DFT-LDA predicts that MnTe2 [P-3m1] (remark: doubtful) has a shear modulus (Hill average) of 24.56 GPa, a Young's modulus (Hill average) of 61.92 GPa, an elastic constant C11 of 94.78 GPa, an elastic constant C12 of 19.12 GPa, an elastic constant C13 of 29.56 GPa and an elastic constant C33 of 52.00 GPa.

HSE gives BiSr3S4(100) surface [I4/mmm] (12.0 Å thick) (remark: doubtful: it includes the strain energy of another functional's geometry) a surface energy of 0.30 J/m².

r²SCAN predicts that ullmannite-type BiIrSe(001) surface (9.4 Å thick) has an ionization energy of 4.70 eV.

r²SCAN predicts that Si substituting for In in CsCl-type RhIn [Pm-3m] (12.5% Si) has a density of states within about 0.4 eV of the Fermi level of 0.550 states/eV per atom.

optB88-vdW gives In_Ga (4-fold site) in Ga2Au2Ba [P4/nmm] (site fraction 1/16) a density of states within about 0.4 eV of the Fermi level of 0.537 states/eV per atom.

HSE gives Cu3Ag7(110) surface [P4mm] (6.0 Å thick) (remark: doubtful: it includes the strain energy of another functional's geometry) a surface energy of 0.94 J/m².

r²SCAN predicts that NbZr2HfN4 [R3m] has a formation energy of -1.73 eV per atom.

HSE gives a two-dimensional (2D) nanosheet of Bi2STeI2 (remark: doubtful) an electron affinity of 4.62 eV.

r2SCAN+D3(BJ) predicts that CaCsBr3(110) surface [Cmcm] (12.4 Å thick) has an ionization energy of 6.60 eV.

HSE12 gives VNi5P [P4/mmm] a density of states within about 0.4 eV of the Fermi level of 0.210 states/eV per atom, a spin polarisation near the Fermi level of 39.90 % and a largest spin moment on one atom of 1.687 μB.

HSE gives a neutral F vacancy (site 1 of 3) in Ag5InF8 [C2/m] (28-atom cell, from the pure elements) (remark: doubtful: it includes the strain energy of another functional's geometry) a formation energy of 3.93 eV.

HSE predicts that cubic Zr2C(001) surface [Fd-3m] (9.3 Å thick) (remark: doubtful) has a calculated band gap of 0.27 eV.